[DFT (PBEsol)] titanium disilicide (space group Fddd), Al on the Si site (AlSi), with a the shortest axis and c the longest (remark: not checked against measurements): relative formation energy of Al (most stable site = 0) under extreme Ti-rich conditions, at which a native defect forms at no energy cost = 0.00 eV, relative formation energy of Al (most stable site = 0) under extreme Si-rich conditions, at which a native defect forms at no energy cost = 1.82 eV, relative formation energy of Al (most stable site = 0) at chemical potentials midway between the two limits = 0.00 eV
[r2SCAN meta-GGA] platinum monosilicide (space group Pnma), Al on the Pt site (AlPt) (remark: not checked against measurements; the crystal distorts easily, so it may depend on the cell): relative formation energy of Al (most stable site = 0) under extreme Pt-rich conditions, at which a native defect forms at no energy cost = 2.44 eV, relative formation energy of Al (most stable site = 0) under extreme Si-rich conditions, at which a native defect forms at no energy cost = 1.33 eV, relative formation energy of Al (most stable site = 0) at chemical potentials midway between the two limits = 1.88 eV
[r2SCAN meta-GGA] Mo3Si (space group Pm-3n), Al on Si's site (remark: not checked against measurements): relative formation energy of Al (most stable site = 0) under extreme Mo-rich conditions, at which a native defect forms at no energy cost = 0.00 eV, relative formation energy of Al (most stable site = 0) under extreme Si-rich conditions, at which a native defect forms at no energy cost = 0.73 eV, relative formation energy of Al (most stable site = 0) at chemical potentials midway between the two limits = 0.00 eV
[RPBE] titanium monosilicide (space group Pnma), Al on the Ti site (AlTi) (remark: not checked against measurements): relative formation energy of Al (most stable site = 0) under extreme Ti-rich conditions, at which a native defect forms at no energy cost = 4.45 eV, relative formation energy of Al (most stable site = 0) under extreme Si-rich conditions, at which a native defect forms at no energy cost = 0.00 eV, relative formation energy of Al (most stable site = 0) at chemical potentials midway between the two limits = 1.25 eV
[DFT (PBEsol)] niobium disilicide (space group P6_222), Al on the Nb site (AlNb) (remark: not checked against measurements): relative formation energy of Al (most stable site = 0) under extreme Nb-rich conditions, at which a native defect forms at no energy cost = 4.93 eV, relative formation energy of Al (most stable site = 0) under extreme Si-rich conditions, at which a native defect forms at no energy cost = 0.00 eV, relative formation energy of Al (most stable site = 0) at chemical potentials midway between the two limits = 1.66 eV
[RPBE] zirconium disilicide (space group Cmcm), Al on the Si site (AlSi), the 4c Si site whose nearest neighbor is Si at 2.39 Å (remark: not checked against measurements): relative formation energy of Al (most stable site = 0) under extreme Zr-rich conditions, at which a native defect forms at no energy cost = 0.28 eV, relative formation energy of Al (most stable site = 0) under extreme Si-rich conditions, at which a native defect forms at no energy cost = 0.48 eV, relative formation energy of Al (most stable site = 0) at chemical potentials midway between the two limits = 0.28 eV
[DFT (PBEsol)] NiSi (space group Pnma), Al on Ni's site (remark: not checked against measurements): relative formation energy of Al (most stable site = 0) under extreme Ni-rich conditions, at which a native defect forms at no energy cost = 3.67 eV, relative formation energy of Al (most stable site = 0) under extreme Si-rich conditions, at which a native defect forms at no energy cost = 0.00 eV, relative formation energy of Al (most stable site = 0) at chemical potentials midway between the two limits = 1.61 eV
[DFT (PBEsol)] cobalt disilicide (space group Fm-3m), Al on the Co site (AlCo) (remark: not checked against measurements): relative formation energy of Al (most stable site = 0) under extreme Co-rich conditions, at which a native defect forms at no energy cost = 1.64 eV, relative formation energy of Al (most stable site = 0) under extreme Si-rich conditions, at which a native defect forms at no energy cost = 0.36 eV, relative formation energy of Al (most stable site = 0) at chemical potentials midway between the two limits = 1.00 eV
[RPBE] dinickel silicide (space group Pnma), Al on the Ni site (AlNi), the 4c Ni site whose nearest neighbor is Si at 2.29 Å (remark: not checked against measurements): relative formation energy of Al (most stable site = 0) under extreme Ni-rich conditions, at which a native defect forms at no energy cost = 2.58 eV, relative formation energy of Al (most stable site = 0) under extreme Si-rich conditions, at which a native defect forms at no energy cost = 0.31 eV, relative formation energy of Al (most stable site = 0) at chemical potentials midway between the two limits = 1.04 eV